tetragonal CaS₅Sr₄ [I4/mmm, No. 139] was studied in PET-MAD-S 1.6 (machine-learned potential), where its isotropic shear modulus μ (Hill approximation) equals 36.00 GPa, its Hill-averaged Young's modulus equals 88.43 GPa, its C11 equals 99.37 GPa, its C12 equals 41.96 GPa, its C13 equals 21.00 GPa and its C33 equals 121.2 GPa. Within HISS, orthorhombic MgNZr₃ [Pmmm, No. 47] ((100) plane strained biaxially by -3.6%, remaining dimensions unchanged) is found to have an electronic DOS in a window of about ±0.2 eV centered on the Fermi energy of 0.334 states/eV per atom, an E(ε) − E(0) of 48.03 meV atom⁻¹ and an avg. in-plane stress (+ = tension) of -12.32 GPa. Within rMS-RPBEl, GeCu2O4 [Fddd] (+2% biaxial strain in the (110) plane) is found to have a calculated minimum direct band gap of 1.355 eV. Within HSE06, monoclinic NbPt₂Ta [C2/m, No. 12] is found to have a minimum optical phonon frequency ω_min at the Γ point (imaginary modes negative) of 65.59 cm^-1. YRh2B2 [Fddd] was studied in PET-OMAD-S (machine-learned potential), where its isotropic shear modulus μ (Hill approximation) equals 24.34 GPa, its Hill-averaged Young's modulus equals 69.86 GPa, its isotropic Poisson ratio (VRH) equals 0.435, its longitudinal wave velocity of the polycrystalline aggregate equals 5.302 km s⁻¹, its polycrystalline shear wave velocity equals 1.798 km s⁻¹ and its ΘD (elastic) equals 252.9 K. Within optB88-vdW, tetragonal AlInSb₂ [P4/mmm, No. 123] is found to have an electronic DOS in a window of about ±0.2 eV centered on the Fermi energy of 0.662 states/eV per atom. Within PET-OMat-S (machine-learned potential), VMoNbC3 [Imm2] is found to have an isotropic shear modulus μ (Hill approximation) of 75.80 GPa, a Hill-averaged Young's modulus of 209.3 GPa, an isotropic Poisson ratio (VRH) of 0.380, a longitudinal wave velocity of the polycrystalline aggregate of 7.284 km s⁻¹, a polycrystalline shear wave velocity of 3.201 km s⁻¹ and a ΘD (elastic) of 494.2 K. Within r²SCAN, tetragonal NY₂ [I4₁/amd, No. 141] is found to have a V/N of 20.8 Å³ per atom.